Computed values

r2SCAN + dilute-defect thermodynamics gives Si on Rh's site in RhSi in P213 (remark: not checked against measurements; may not be converged with the cell's size) an effective energy of formation of the defect at low temperature, stoichiometric crystal of 3.44 eV.
r2SCAN + dilute-defect thermodynamics predicts that a silicon interstitial (Siᵢ) in lutetium monosilicide (LuSi) in Cmcm (remark: not checked against measurements) has an effective energy of formation of the defect at low temperature, stoichiometric crystal of 3.55 eV.